Computed values

bare (0001) face of ruthenium, reaction HfCl4 → HfCl3* + Cl* at a full inhibitor layer of (dimethylamino)dimethyl(3,3,3-trifluoropropyl)silane (bound by SiMe2(C2H4CF3)(NMe2) → SiC7H15NF3* + ½ H2; 1.9 per nm²), less one molecule per cell,, 1.57 nm² slab cell, gas phase at 10 Pa; transition-state theory on rev-vdW-DF2//r²SCAN+rVV10 (remark: not checked against measurements; an unconfirmed saddle; the inhibitors move aside, over an unknown barrier; with estimated vibrations); k_B T² d ln k/dT for the reaction from the adsorbed state at 250 °C: 0.39 eV; log10 of the first-order rate constant for reaction of the adsorbed species, in s⁻¹, at 250 °C: 9.3; log10 of the rate constant of the reverse reaction in s⁻¹ at 250 °C: 9.5; log10 of the forward turnover frequency in s⁻¹ at 250 °C, neglecting the reverse reaction: 4.1
model of the native oxide film on cobalt, wurtzite CoO(0001) with bridging OH at a surface density of 5.7 nm⁻², reaction O-H* + Ru(EtCp)2 → O-Ru(EtCp)* + EtCpH (Ru(EtCp)2 = bis(ethylcyclopentadienyl)ruthenium) at a full inhibitor layer of (dimethylamino)trimethylsilane (bound by SiMe3(NMe2) + H* → SiC3H9* + C2H7N; 2.8 per nm²), less one molecule per cell,, 1.40 nm² slab cell, gas phase at 10 Pa; transition-state theory on r²SCAN+rVV10 (remark: not checked against measurements; with estimated vibrations); log10(ν / s⁻¹) of the reaction out of the adsorbed state at 250 °C: 13.3; log10 of the first-order rate constant for reaction of the adsorbed species, in s⁻¹, at 250 °C: -11.4
amorphous SiO2 with 4.1 OH per nm², reaction O-H* + Ir(acac)3 → O-Ir(acac)2* + Hacac (Ir(acac)3 = tris(acetylacetonato)iridium) at a full inhibitor layer of (dimethylamino)trimethylsilane (bound by SiMe3(NMe2) + H* → SiC3H9* + C2H7N; 2.8 per nm²), less one molecule per cell,, 1.45 nm² cell, gas at 10 Pa; transition-state theory on optB88-vdW//r²SCAN+rVV10 (remark: not checked against measurements; from a constrained structure, not a true saddle; one patch of a glass that a learned potential made; the slab has a lower form; the top may be a constrained point on the way into the layer; with estimated vibrations); k_B T² d ln k/dT for the reaction from the adsorbed state at 250 °C: 1.43 eV; log10 of the first-order rate constant for reaction of the adsorbed species, in s⁻¹, at 250 °C: -3.2; log10 of the rate constant of the reverse reaction in s⁻¹ at 250 °C: 10.4; log10 of the reaction probability at 250 °C: -12.6
Mo(110), with half a layer of O in threefold hollows (2×1), reaction C4H9S* → C4H9* + S* at a full inhibitor layer of butanethiol (bound by BuSH → C4H9S* + ½ H2; 5.0 per nm²), 1.82 nm² cell; transition-state theory on rev-vdW-DF2//r²SCAN+rVV10 (remark: r2SCAN+rVV10 missed its lab check on layers' densities and losses; the loss may only thin the layer; the product can fall back, so it assumes a further step that takes 1 s; the products may lie far above their lowest places; with estimated vibrations); log10 of the net rate per site in s⁻¹ at 150 °C, ignoring competing reactions: -4.1; log10 of the net rate per site in s⁻¹ at 250 °C, ignoring competing reactions: -3.4; log10 of the net rate per site in s⁻¹ at 350 °C, ignoring competing reactions: -2.9; log10 of the net rate per site in s⁻¹ at 450 °C, ignoring competing reactions: -2.6
chlorinated monoclinic HfO2(-111) slab with a terminal Cl density of 2.3 nm⁻² and a bridging Cl density of 6.9 nm⁻², reaction Mo(PhEt)2 → Mo(PhEt)* + PhEt (Mo(PhEt)2 = bis(ethylbenzene)molybdenum), 1.31 nm² supercell; HSE06-D3(BJ)//r²SCAN+rVV10 (remark: r2SCAN+rVV10 missed its lab check on barriers; a lower path may exist; a spin crossing wasn't calculated; an electron probably moves on adsorption; includes the strain of a crowded layer; its electronic state is in doubt; the saddle may be that of another motion); E_TS − E_IS, with the adsorbed state as initial state (IS): 1.53 eV
bare (110) face of tungsten, reaction [C2H6N]* + Hf(MeCp)2Me2 → Me* + [C2H6N]Hf(MeCp)2Me (Hf(MeCp)2Me2 = dimethylbis(methylcyclopentadienyl)hafnium) at a full inhibitor layer of bis(dimethylamino)dimethylsilane (bound by SiMe2(NMe2)2 → SiC4H12N* + C2H6N*; 1.3 per nm²), 1.48 nm² supercell; rev-vdW-DF2//r²SCAN+rVV10 (remark: not checked against measurements); final-state energy with products adsorbed, relative to reactants at infinite separation: -0.04 eV
clean tungsten-terminated WC(0001), reaction RuCp2 → C10H9Ru* + H* (by C-H scission; RuCp2 = bis(cyclopentadienyl)ruthenium), 0.88 nm² slab cell, gas phase at 10 Pa; transition-state theory on optB88-vdW//r²SCAN+rVV10 (remark: r2SCAN+rVV10 missed its lab check on sticking probabilities; a lower, reacted state exists; the adsorbed molecule has a nearly broken bond; the saddle may be that of another motion); log10 of the net rate per site in s⁻¹ at 150 °C, ignoring competing reactions: 4.2; log10 of the net rate per site in s⁻¹ at 250 °C, ignoring competing reactions: 4.2; log10 of the net rate per site in s⁻¹ at 350 °C, ignoring competing reactions: 4.1; log10 of the net rate per site in s⁻¹ at 450 °C, ignoring competing reactions: 4.1
clean TiN(100) surface, reaction [C2H6N]* + RuCpEt(CO)2 → [C2H6N]Ru(C5H5)Et(CO)* + CO (RuCpEt(CO)2 = dicarbonyl(cyclopentadienyl)(ethyl)ruthenium) at a full inhibitor layer of bis(dimethylamino)dimethylsilane (bound by SiMe2(NMe2)2 → SiC4H12N* + C2H6N*; 1.1 per nm²), 1.78 nm² slab cell, gas phase at 10 Pa; transition-state theory on optB88-vdW//r²SCAN+rVV10 (remark: not checked against measurements; an unconfirmed saddle; its electronic state is in doubt; with estimated vibrations); log10 of the net rate per site in s⁻¹ at 150 °C, ignoring competing reactions: -19.7; log10 of the net rate per site in s⁻¹ at 250 °C, ignoring competing reactions: -16.4; log10 of the net rate per site in s⁻¹ at 350 °C, ignoring competing reactions: -14.0
OH-terminated a-WO3 (4.1 OH/nm²) as a model for tungsten native oxide, reaction [C2H5O]* + MoCl5 → Cl* + [C2H5O]MoCl4 at a full inhibitor layer of ethanol (bound by EtOH + OH* → C2H5O* + H2O; 3.4 per nm²), 1.46 nm² supercell; HSE06-D3(BJ)//r²SCAN+rVV10 (remark: not checked against measurements; a higher saddle may lie on the way; an unconfirmed saddle; one patch of a glass that a learned potential made); TS energy relative to separated reactants: 1.17 eV; E_TS − E_IS, with the adsorbed state as initial state (IS): 2.28 eV
bare Cu(111), dicarbonyl(cyclopentadienyl)cobalt adsorbed on a full inhibitor layer of acetylacetone (enol) (bound by Hacac → C5H7O2* + ½ H2; 2.7 per nm²), less one molecule per cell,, 1.48 nm² cell; r²SCAN+rVV10 (remark: the inhibitors move aside, over an unknown barrier); shortest distance from the molecule's Co to the surface's Cu: 2.55 Å; shortest distance from the molecule's C to the surface's Cu: 2.00 Å; height of the precursor Co atom above the topmost heavy atom of the undisturbed layer: -1.3 Å; total Bader charge of the adsorbed molecule: -0.44 e
amorphous Al2O3 surface with an OH density of 7.2 nm⁻², reaction [C6H6N]* + ZnEt2 → Et* + [C6H6N]ZnEt (ZnEt2 = diethylzinc) at a full inhibitor layer of aniline (bound by aniline + OH* → C6H6N* + H2O; 4.5 per nm²), 1.11 nm² supercell; HSE06-D3(BJ)//r²SCAN+rVV10 (remark: not checked against measurements; a higher saddle may lie on the way; one patch of a glass that a learned potential made; the slab has a lower form); TS energy relative to separated reactants: 2.12 eV; E_TS − E_IS, with the adsorbed state as initial state (IS): 2.62 eV
non-crystalline RuO2 skin on Ru(0001) carrying 3.8 OH groups per nm² (native oxide of ruthenium, modelled), reaction Ru(EtCp)2 → C14H17Ru* + H* (by C-H scission; Ru(EtCp)2 = bis(ethylcyclopentadienyl)ruthenium) at a full inhibitor layer of acetic acid (bound by AcOH + OH* → C2H3O2* + H2O; 3.8 per nm²), 1.57 nm² slab cell, gas phase at 10 Pa; transition-state theory on optB88-vdW//r²SCAN+rVV10 (remark: not checked against measurements; an unconfirmed saddle; its electronic state is in doubt; one patch of a glass that a learned potential made; with estimated vibrations); k_B T² d ln k/dT for the reaction from the adsorbed state at 250 °C: 1.83 eV; log10 of the first-order rate constant for reaction of the adsorbed species, in s⁻¹, at 250 °C: -4.0; log10 of the rate constant of the reverse reaction in s⁻¹ at 250 °C: 6.5; log10 of the forward turnover frequency in s⁻¹ at 250 °C, neglecting the reverse reaction: -6.1
clean c-TaN(100), distorted, reaction [C6H5N]H* + Hf(NMe2)4 → [C6H5N]Hf(NMe2)3* + HNMe2 (Hf(NMe2)4 = tetrakis(dimethylamido)hafnium) at a full inhibitor layer of aniline (bound by aniline → C6H6N* + ½ H2; 3.9 per nm²), 1.54 nm² slab cell, gas phase at 10 Pa; transition-state theory on optB88-vdW//r²SCAN+rVV10 (remark: not checked against measurements; from a constrained structure, not a true saddle; its electronic state is in doubt; the final products' energy is unknown; the ideal slab's distortion is peculiar to this cell; with estimated vibrations); log10 of the net rate per site in s⁻¹ at 150 °C, ignoring competing reactions: -51.9; log10 of the net rate per site in s⁻¹ at 250 °C, ignoring competing reactions: -43.7; log10 of the net rate per site in s⁻¹ at 350 °C, ignoring competing reactions: -38.0
amorphous Si3N4 with 4.3 NH2 and 4.3 NH per nm², reaction C8H18O3P* + H* → C8H18 + HO3P* at a full inhibitor layer of octylphosphonic acid (bound by OctPO3H2 + NH2* → PC8H18O3* + NH3; 4.3 per nm²), 1.16 nm² cell; transition-state theory on r²SCAN+rVV10 (remark: this method missed its lab check on layers' densities and losses; its edge-sharing tetrahedra may be unusually reactive; one patch of a glass that a learned potential made; the slab has a lower form); forward Arrhenius activation energy at 250 °C: 2.77 eV; log10 of the forward Arrhenius prefactor in s⁻¹ at 250 °C: 13.7; log10 of the forward rate constant in s⁻¹ at 250 °C: -13.0
amorphous MoO3 with 4.1 OH per nm² (a model of molybdenum's native oxide), reaction Ru(cymene)(chd) → C16H21Ru* + H* (by C-H scission; Ru(cymene)(chd) = (1,3-cyclohexadiene)(p-cymene)ruthenium), 1.46 nm² cell; rev-vdW-DF2//r²SCAN+rVV10 (remark: not checked against measurements; its electronic state is in doubt; one patch of a glass that a learned potential made); E(adsorbed products) − E(separated reactants), with the surface annealed: -1.24 eV